Crystal; Symmetry; System; Functional; Remark; Result
the reaction Rh(CH2CHCH2)(CH2CCH2)* → Rh(CH2CHCH2)* + CH2CCH2* on Si-terminated MnP-type RhSi(011) (axes b < a < c); -; -; rev-vdW-DF2; this method puts whole depositions too far uphill; ΔE_rxn (species adsorbed separately) 0.02 eV
amorphous MoO3 with 4.1 OH per nm² (a model of molybdenum's native oxide); -; reaction Ru(chd)(CO)3 → Ru(chd)(CO)2* + CO (Ru(chd)(CO)3 = tricarbonyl(1,3-cyclohexadiene)ruthenium), 1.46 nm² cell, gas at 10 Pa; transition-state theory on HSE06-D3(BJ)//r2SCAN+rVV10; "r2SCAN+rVV10 missed its lab check on sticking probabilities; from a constrained structure, not a true saddle; one patch of a glass that a learned potential made; with estimated vibrations"; log10 of the probability of reaction per gas-surface collision at 250 °C -8.2
a-WO3 surface (4.1 OH nm⁻²) representing the native oxide of tungsten; -; inhibitor layer of butanethiol (bound by BuSH + OH* → C4H9S* + H2O), slab cell with a surface area of 1.46 nm²; optB88-vdW//r2SCAN+rVV10; "r2SCAN+rVV10 missed its lab check on layers' densities and losses; one patch of a glass that a learned potential made; the full layer is unfavourable at 200 °C and 100 Pa; this layer may not form"; incremental reaction energy per molecule from 3.4 to 4.1 molecules per nm² 0.11 eV
a-Al2O3/a-In3GaZn2O8 interface with a nearby oxygen vacancy; -; 1.3 Å into the amorphous Al2O3 from interface 1, total charge +1, reaction: H in the O vacancy → the vacancy + H on a nearby anion; r²SCAN; "one path at one site in one model; an end point may not be fully relaxed; the reactants have a lower arrangement; only H's modes are counted; not checked against measurements"; "zero-point energy correction to the forward activation energy, with hydrogen -0.057 eV; change in forward barrier height due to zero-point energy, deuterated -0.041 eV; zero-point energy correction to the reverse barrier for hydrogen -0.166 eV; zero-point vibrational energy correction to the reverse activation barrier, deuterium isotope -0.118 eV; ZPE correction to the reaction energy (H) 0.109 eV; reaction ZPE change, products minus reactants, with D 0.077 eV"
CoF(OH)⁻(g) → CoF(g) + OH⁻(g); -; -; ωB97M-V//ωB97X-D3(BJ); "not checked against measurements; a ground state's spin is unsure; spin-contaminated"; dissociation energy at 0 K 4.12 eV
dimerized Ge(100)-(2×1) slab with one Ge–OH and one Ge–H bond per dimer (all Ge–OH on the same side of the row); -; band of the Ge-H stretch of GeH bonded to three Ge (3 modes per cell) at the reacting site after the step O-H* + HfCl4 → O-HfCl3* + HCl, A_cell = 1.3 nm²; GGA-PBEsol; "not checked against measurements; the product may have lower forms; rough, from few k-points"; infrared band strength per cell, summed over the two in-plane axes 82 km/mol
gas-phase protolysis Al(N(CH3)2)3 + HI → Al(N(CH3)2)2I + HN(CH3)2; -; -; ωB97X-D3(BJ); -; "S(products) − S(reactants) at 298 K and 1 bar 37.3 J/(mol K); ΔZPE_rxn 15.8 kJ mol⁻¹"
gas-phase dissociative attachment (e + SbO(OH) → OH⁻ + SbO); -; -; B2GP-PLYP-D3(BJ)//ωB97X-D3(BJ); not checked against measurements; thermodynamic threshold (T = 0 K) 1.88 eV
CH3C(N)NCCH2/Cu(111); -; -; rev-vdW-DF2; this method missed its lab check; formation energy E_f with respect to gaseous CH4, NH3 and H2 6.33 eV
clean Si(001)-(2×1); -; "reaction GeH4(g) → GeH3* + H* (dissociative adsorption; GeH3 goes to the Si atom and H to the As atom) at the two atoms of one dimer (bare Si and bare As), lateral cell area of 2.36 nm²"; RPBE//r2SCAN+rVV10; not checked against measurements; "adsorption energy before reaction, E(adsorbed) − E(separated) 0.15 eV; ΔE_rxn from the separated reactants to the product, at the most favourable site found -0.79 eV"
Zr-O bond breaking by HF2⁻(aq) in ZrO2 modeled as a Zr(OH)2F-OZr(OH)3 cluster; -; 3 additional explicit water molecules, 1 M etchant, pathway in which the metal first binds the incoming group; r2SCAN-D4/SMD//B3LYP-D4; "this method missed its lab check; includes the metal's uptake of water; the metal may hold too few waters; forms with a further bridge, which can be much lower, were left out"; "Gibbs free energy of association of the separated reactants into the reactant complex at 25 °C -65.5 kJ mol⁻¹; Gibbs free energy change at 25 °C from the separated reactants to transition state 1 (Zr-F bond-forming step) -52.9 kJ mol⁻¹; Gibbs free energy at 25 °C of intermediate Int1 (after the metal binds a new ligand other than water, before bond cleavage) referenced to the infinitely separated reactants -121.9 kJ mol⁻¹; ΔG of TS2 vs. separated reactants (Zr–F formation, 25 °C) -88.4 kJ mol⁻¹; second-intermediate free energy referenced to the free reactants (bond not yet broken, entering group other than water bonded to the metal, 25 °C) -153.6 kJ mol⁻¹; ΔG‡ for Zr-O bond cleavage via TS3 measured from the separated reactants at 25 °C -100.9 kJ mol⁻¹"
silicon-I; -; defect pair of the O interstitial and the O interstitial, charge 0, atom: O with 2 Si at 1.62 to 1.64 Å, part of the defect; r2SCAN ΔSCF; "such values missed their lab check; one k-point can split like atoms by about 0.3 eV"; "O 1s core-level binding energy shift relative to interstitial O in charge state 0 0.23 eV; initial-state contribution to the O 1s core-level shift relative to interstitial O in charge state 0 0.28 eV; final-state component of the O 1s CLS (vs. O_i with q = 0) -0.05 eV"
LuCoC2; Amm2; axes labelled in order of increasing length, a to c; PBEsol + Boltzmann transport with electron-phonon scattering; the same calculation in r2SCAN missed its lab check; "electron-phonon resistivity at 295 K along [100] 22.0 μΩ·cm; b-axis phonon-limited resistivity at 295 K 61.4 μΩ·cm; electrical resistivity due to phonon scattering at 295 K, current along c 38.5 μΩ·cm; phonon-limited resistivity 3/Tr(σ) at 295 K 34.2 μΩ·cm; electron mean free path λ at 295 K, from the ρλ product and the phonon-limited resistivity 5.31 nm"
HfO2:(In,Nb) in the polar Pca2₁ phase, on 3.12% and 3.12% of cation sites respectively; -; cell relaxed to zero stress, single Hf30InNbO64 SQS, lowest-energy polarization inversion path found with no imposed uniformity, 32 f.u.; LDA; not checked against measurements; polarisation switching barrier 59.1 meV per formula unit
Co substituting for Al at the Σ3 (111)[1-10] symmetric tilt grain boundary in CsCl-type NiAl; -; 1.76 solute atoms per nm²; LDA; -; moment on the Co solute atom 1.01 μ_B
gaseous Ru(cod)⁻; -; doublet, anion of: (1,5-cyclooctadiene)ruthenium; ωB97X-D3(BJ); more diffuse functions might bind the anion more; "shortest centre–ligand Ru–C bond distance 2.028 Å; longest Ru(center)–C(ligand) distance 2.045 Å"
the gas-phase ligand exchange MoF6 + Al(N(CH3)2)3 → Mo(N(CH3)2)F5 + Al(N(CH3)2)2F; -; -; ωB97X-D3(BJ); -; "entropy change at 298 K and 1 bar from the separated reactants to the singlet activated complex of step 2 of 2 -192.5 J/(mol K); ΔZPE‡ relative to separated reactants (singlet path, step 2 of 2) 9.4 kJ mol⁻¹"
gas-phase reaction AlH2(Me-amd) → AlH2(CH3) + CH3NCNCH3; -; Me-amd: N,N'-dimethylacetamidinate; r2SCAN-D4//PBE0-D3(BJ); not checked against measurements; enthalpy change for the reaction at 298 K 268.0 kJ mol⁻¹
perovskite SrSnO3; -; (001) film at +2% biaxial strain, space group Pnma, pseudocubic axes a ≤ b, single domain at 0 K and fixed strain; r2SCAN+rVV10 with PBEsol's Born charges and ε∞; not checked against measurements; "average static dielectric constant 17.5; static dielectric constant εs normal to the film plane 15.5; static dielectric tensor component εaa 18.4; b-axis static dielectric constant 18.4; zero-frequency relative permittivity for E ∥ c 15.5"
low-density amorphous InGaZnO4 (5.24 g/cm³); -; "In atom (neighbours O at 2.11, 2.13, 2.14, 2.17, 2.24 and 2.26 Å; nearest metal In at 2.98 Å; 3.39 Å from the defect) at interstitial H (charge 0; as H on metal; nearest metals Zn at 1.7 Å, Zn at 2.3 Å, Zn at 2.9 Å, Ga at 3.1 Å and In at 3.4 Å)"; LAK on r2SCAN geometries; "a learned potential made the glass; the isotropic part lacks core polarization; this form is never the stable one in HSE06"; "Fermi contact term for ¹¹⁵In -24.9 MHz; smallest-magnitude eigenvalue of the In-115 hyperfine matrix -24.3 MHz; ¹¹⁵In hyperfine interaction along the principal axis of second-strongest coupling -24.9 MHz; ¹¹⁵In A-tensor principal value (largest by absolute value) -25.5 MHz"
gas-phase protolysis Si(CH3)3(N(CH3)2) + HCOOH → Si(CH3)3(OCHO) + HN(CH3)2; -; -; PW6B95-D3(BJ)//ωB97X-D3(BJ); -; molar reaction enthalpy ΔrH at T = 298 K -52.4 kJ mol⁻¹
non-crystalline Zn2SiO4; -; reaction Zn-O + H2O → Zn-OH + H-O of one molecule with one Zn-O bond, one Zn–O bond (1.93 Å, chosen for a low saddle-point energy), Zn under attack 4-fold coordinated by O, leaving O shared by 1 Si and 2 Zn at 107° and 117° to the bond; r2SCAN+rVV10; "a learned potential made the glass; other bonds change too; rough, as the saddle's unstable mode wasn't resolved; the attacked bond doesn't fully break"; ZPE correction to the TS energy (relative to the gas-phase molecule and the empty glass) 0.09 eV
β-Ga2O3:H (C2/m) with [H] = 1.6×10²¹ cm⁻³ (2.78% of the O sites); -; neutral dopant in a periodic supercell, site coordinated by 3 Ga (1 tetrahedral), undoped r2SCAN lattice parameters, Cs site symmetry, without SOC; r²SCAN; "the same calculation in HSE06 missed its lab check; another form is close in energy, and other methods may prefer it"; "calculated electron-induced band gap change in the pristine host (jellium model, equal carrier density) -0.020 eV; blue shift of the absorption edge of the undoped host at the same electron concentration in jellium 1.356 eV; optical mass m_opt with the donors replaced by host atoms and jellium at the same free-electron count 0.483 m₀; bare free-carrier plasmon energy of the impurity-free host with the same number of added electrons in jellium 2.13 eV"
OH-terminated α-cristobalite SiO2(101) with 4.9 single Si-OH groups per nm²; -; band of the O-H stretch of OH bonded to Si (2 modes per cell) at the reacting site before the step O-H* + SiH3(NiPr2) → O-SiH3* + HNiPr2, A_cell = 1.6 nm²; r2SCAN+rVV10; such values missed their lab check in r2SCAN+rVV10; "intensity-weighted mean harmonic frequency 3773 cm⁻¹; Morse-corrected vibrational frequency 3582 cm⁻¹; harmonic vibrational frequency upon H-to-D isotopic substitution 2747 cm⁻¹"
gas-phase dissociation SiH3(CH2tBu) → SiH2(CH2tBu) + H; -; -; PBE0-D3(BJ)//ωB97X-D3(BJ); not checked against measurements; BDE at 0 K 3.70 eV
LaRh3Si2; Imma; at the r2SCAN equilibrium geometry, lattice constants ordered c < a < b; PBEsol + Boltzmann transport with a constant mean free path; not checked against measurements; "[ρ(B) − ρ(0)]/ρ(0) (orbital, B ⊥ J, mean of three axes, Bλ = 100 T nm) 1.7 %; [ρ(B) − ρ(0)]/ρ(0) (orbital, B ⊥ J, mean of three axes, Bλ = 1000 T nm) 71 %; longitudinal orbital MR ratio [ρ(B) − ρ(0)]/ρ(0) at Bℓ = 100 T nm, three-axis mean 0.55 %; longitudinal orbital MR ratio [ρ(B) − ρ(0)]/ρ(0) at Bℓ = 1000 T nm, three-axis mean 11 %"
amorphous mixed oxide of indium, gallium and zinc in the atomic proportions 1:3:2; -; "In atom (neighbours O at 2.08, 2.11, 2.11, 2.14, 2.26 and 2.27 Å; nearest metal Ga at 3.08 Å; 5.13 Å from the defect) at an O vacancy holding one H (charge 0; as H on metal; the missing O was bonded to 1 In, 1 Ga and 1 Zn; nearest metals Zn at 1.8 Å, Ga at 1.8 Å, In at 2.5 Å, Ga at 3.1 Å and Zn at 3.2 Å)"; HSE06 on r2SCAN geometries; "not checked against measurements; a learned potential made the glass; this method's Ga and In couplings were 30 to 70% too small in two measured radicals; the isotropic part lacks core polarization; this form is never the stable one in HSE06"; "Fermi contact term for ¹¹⁵In 69.5 MHz; smallest-magnitude eigenvalue of the In-115 hyperfine matrix 66.4 MHz; ¹¹⁵In hyperfine interaction along the principal axis of second-strongest coupling 66.7 MHz; ¹¹⁵In A-tensor principal value (largest by absolute value) 75.5 MHz"
tantalum nitride (TaN); P-6m2; WC-type, [0001] tension under a constant hydrostatic pressure of 4 GPa, other stress components relaxed, stress and strain relative to the hydrostatic state; r²SCAN; -; σ_true (tension, ε = 15%) 90.6 GPa
t-HfO2 (110) slab in vacuum (P42/nmc, 6 cation layers); -; orientation given for a 3.6 × 3.6 × 5.2 Å bulk cell, 1 × 2 nitrogen atoms replacing 1 × 3 oxygen atoms per 26 Å² cell on each face; r2SCAN+rVV10; "not checked against measurements; it may have no barrier to the lower form; the bare film was held to its symmetry; only metastable"; "substitution energy relative to the bare film per 3 O replaced with 2 N, with NH3 as reactant and H2O as product (negative if favourable) 4.910 eV; shift in bulk-based ionization potential from the bare-slab value (averaged over both surfaces) 0.20 eV"
gas-phase dissociation HfCl(OMe)2 → HfCl(OMe) + OCH3; -; -; r2SCAN-D4//ωB97X-D3(BJ); "not checked against measurements; the spin-orbit correction may lower a closed shell slightly too much"; BDE at 0 K 5.17 eV
gaseous WBr2; -; -; PBE0-D3(BJ); a ground state's spin is unsure; "triplet energy relative to the quintet 57.5 kJ mol⁻¹; energy of the broken-symmetry singlet relative to the quintet 81.1 kJ/mol"
gas-phase reaction P(tBu)Cl2 → PCl2 + tBu; -; -; PBE0-D3(BJ); -; "P-C internuclear distance to the outgoing ligand in the undissociated reactant 1.865 Å; Wiberg-Mayer bond order to the leaving group (total) 0.90; relaxed force constant (1/compliance constant) of the scissile bond 232 N/m; q_Bader(leaving ligand) in the reactant -0.29 e; unrelaxed electronic dissociation energy 299 kJ mol⁻¹"